Compound; Case; Method; Result
the gas-phase reaction Mo(MeCp)(CO)(NO) + Si(NH2)4 → MoH(NHSi(NH2)3)(MeCp)(CO)(NO); "second reactant: a molecular model of an amino group; surface modeled: silicon nitride"; ωB97X-D3(BJ); "Hirshfeld atomic charge on molybdenum in reactant 1 0.43 e; reacting H-N bond distance in reactant 2 1.01 Å; MBO of the reacting H–N bond in reactant 2 0.95"
addition reaction MoO₂Br₂ + BCl₃ → MoO(BCl₂O)Br₂Cl in the gas phase; -; ωB97X-D3(BJ); "Hirshfeld atomic charge on molybdenum in reactant 1 0.83 e; reacting B-Cl bond distance in reactant 2 1.74 Å; MBO of the reacting B–Cl bond in reactant 2 1.33; Hirshfeld partial charge on the B atom of the second reactant 0.16 e"
the gas-phase addition MoO2Cl2 + N2H4 → MoO(NH2NH)(OH)Cl2; -; ωB97X-D3(BJ); "Hirshfeld atomic charge on molybdenum in reactant 1 0.89 e; reacting H-N bond distance in reactant 2 1.02 Å; MBO of the reacting H–N bond in reactant 2 0.99"
gas-phase oxidative addition MoHCp(CO)2 + SiH4 → MoH2(SiH3)Cp(CO)2; -; ωB97X-D3(BJ); "Hirshfeld atomic charge on molybdenum in reactant 1 0.36 e; reacting Si-H bond distance in reactant 2 1.48 Å; MBO of the reacting Si–H bond in reactant 2 0.96; Hirshfeld partial charge on the Si atom of the second reactant 0.29 e"
addition reaction MoOF₄ + BCl₃ → Mo(BCl₂O)ClF₄ in the gas phase; -; ωB97X-D3(BJ); "Hirshfeld atomic charge on molybdenum in reactant 1 1.13 e; reacting B-Cl bond distance in reactant 2 1.74 Å; MBO of the reacting B–Cl bond in reactant 2 1.33; Hirshfeld partial charge on the B atom of the second reactant 0.16 e"
gas-phase reaction MoOCl4 + SiCl(OSiH3)3 → Mo(OSi(OSiH3)3)Cl5; "second reactant: a molecular model of a chloride; surface modeled: silica"; ωB97X-D3(BJ); "Hirshfeld atomic charge on molybdenum in reactant 1 0.82 e; reacting Si-Cl bond distance in reactant 2 2.06 Å; MBO of the reacting Si–Cl bond in reactant 2 1.12; q_Hirshfeld(Si) at the reaction site in reactant 2 0.57 e"
addition reaction MoO₂Br₂ + NH₃ → MoO(NH₂)(OH)Br₂ in the gas phase; -; ωB97X-D3(BJ); "Hirshfeld atomic charge on molybdenum in reactant 1 0.83 e; reacting H-N bond distance in reactant 2 1.01 Å; MBO of the reacting H–N bond in reactant 2 1.00"
the gas-phase addition MoOF4 + SiH4 → MoH(SiH3O)F4; -; ωB97X-D3(BJ); "Hirshfeld atomic charge on molybdenum in reactant 1 1.13 e; reacting Si-H bond distance in reactant 2 1.48 Å; MBO of the reacting Si–H bond in reactant 2 0.96; Hirshfeld partial charge on the Si atom of the second reactant 0.29 e"
gas-phase oxidative addition MoCp2 + NH3 → MoH(NH2)Cp2; -; ωB97X-D3(BJ); "Hirshfeld atomic charge on molybdenum in reactant 1 0.36 e; reacting N-H bond distance in reactant 2 1.01 Å; MBO of the reacting N–H bond in reactant 2 1.00; Hirshfeld partial charge on the N atom of the second reactant -0.33 e"
gas-phase oxidative addition MoCp(CO)(NO) + SiH2Cl2 → Mo(SiH2Cl)CpCl(CO)(NO); -; ωB97X-V; Hirshfeld atomic charge on molybdenum in reactant 1 0.43 e
addition reaction MoO₂F₂ + Si₂H₆ → Mo(SiH₃O)₂F₂ in the gas phase; -; ωB97X-D3(BJ); "Hirshfeld atomic charge on molybdenum in reactant 1 1.10 e; reactive silicon–silicon bond length in the second reactant 2.33 Å; order of the reacting silicon-silicon bond in the second reactant from Mayer analysis 0.95; q_Hirshfeld(Si) at the reaction site in reactant 2 0.2 e"
gas-phase reaction MoOF4 + Si(OH)(CH3)(OSiH3)2 → Mo(OSi(CH3)(OSiH3)2)(OH)F4; "second reactant: a molecular model of a silanol beside a methyl; surface modeled: a low-k organosilicate"; ωB97X-D3(BJ); "Hirshfeld atomic charge on molybdenum in reactant 1 1.13 e; reacting H-O bond distance in reactant 2 0.96 Å; MBO of the reacting H–O bond in reactant 2 0.93"
gas-phase reaction MoOF4 + Si(NH2)(OSiH3)3 → Mo(OSi(OSiH3)3)(NH2)F4; "second reactant: a molecular model of an amino group on oxide; surface modeled: silicon oxynitride"; ωB97X-D3(BJ); "Hirshfeld atomic charge on molybdenum in reactant 1 1.13 e; reacting Si-N bond distance in reactant 2 1.70 Å; MBO of the reacting Si–N bond in reactant 2 1.31; q_Hirshfeld(Si) at the reaction site in reactant 2 0.58 e"
gas-phase reaction MoO2Br2 + Si(NH2)(OSiH3)3 → MoO(NHSi(OSiH3)3)(OH)Br2; "second reactant: a molecular model of an amino group on oxide; surface modeled: silicon oxynitride"; ωB97X-D3(BJ); "Hirshfeld atomic charge on molybdenum in reactant 1 0.83 e; reacting H-N bond distance in reactant 2 1.01 Å; MBO of the reacting H–N bond in reactant 2 0.93"
gas-phase addition Mo((CH3)3CN)2(N(CH3)2)2 + H2 → MoH((CH3)3CNH)((CH3)3CN)(N(CH3)2)2; -; ωB97X-D3(BJ); "Hirshfeld atomic charge on molybdenum in reactant 1 0.76 e; reactive hydrogen–hydrogen bond length in the second reactant 0.76 Å; order of the reacting hydrogen-hydrogen bond in the second reactant from Mayer analysis 1.00"
Mo(CO)₅ + CH₃CH₂I → Mo(C₂H₅)I(CO)₅ (gas phase, oxidative addition); -; ωB97X-D3(BJ); "Hirshfeld atomic charge on molybdenum in reactant 1 0.27 e; reacting C-I bond distance in reactant 2 2.13 Å; MBO of the reacting C–I bond in reactant 2 1.03; q_Hirshfeld(C) at the reaction site in reactant 2 -0.08 e"